Computed values

BiCuPtSe$_{3}$ [P2$_{1}$2$_{1}$2$_{1}$, No. 19] was studied in r²SCAN shifted to the HSE06 gap, where its refractive index at long wavelengths equals 4.34, its electronic permittivity equals 18.9, its refractive index at 589 nm equals 4.64, its birefringence at long wavelengths equals 0.281, its birefringence at 589 nm equals 0.270 and its onset of direct absorption at 1 per μm equals 1.10 eV. Sr$_{2}$GaVO$_{6}$ [Fm$\bar{3}$m, No. 225] was studied in r²SCAN shifted to the HSE06 gap, where its refractive index at long wavelengths equals 2.32, its electronic permittivity equals 5.39, its refractive index at 589 nm equals 2.49, its Abbe number equals 9.3, its onset of direct absorption at 1 per μm equals 2.99 eV and its calculated onset above band gap equals 0.17 eV.